Computed values

| Compound | System | Theory | Remark | Energy change on reactive adsorption of the gas-phase molecule (negative if exothermic) [eV] |
|---|---|---|---|---|
| WF<sub>6</sub> on the (0001) face of β-Si<sub>3</sub>N<sub>4</sub> with surface densities of 6.0 nm⁻² Cl and 6.0 nm⁻² NH | coverage 0.67 per nm², reacted: split into WF5Cl (with Cl from the surface, unbound) and F (on Si), 1 W-F bond opened | ωB97M-V//r2SCAN+rVV10 | not checked against measurements; other products may be lower | -0.59 |
| OH adsorbed on GaN(10-10), with one OH on each top Ga and one H on each top N | coverage 1.01 per nm², reacted: OH2 (with H from the surface, unbound) | rev-vdW-DF2//r2SCAN+rVV10 | not checked against measurements; other products may be lower | -1.18 |
| AlEt3 adsorbed on Si0.5Ge0.5(100)-(2×1), with one Cl on each dimer atom | coverage 0.82 per nm², reacted: split into AlC4H10Cl (with Cl from the surface, unbound) and C2H5 (on Si), 1 Al-C bond opened | rev-vdW-DF2//r2SCAN+rVV10 | not checked against measurements; one random arrangement of the alloy; counts from the monomer, though the vapour can be largely dimers; other products may be lower | -1.71 |
| GaEt3 adsorbed on Ge(100)-(2×1), with one OH and one H on each dimer, and every OH on the same side of the row | coverage 0.78 per nm², reacted: split into GaC4H11O (with OH from the surface, on O) and C2H5 (on Ge), 1 Ga-C bond opened | ωB97M-V//r2SCAN+rVV10 | not checked against measurements; other products may be lower | -2.04 |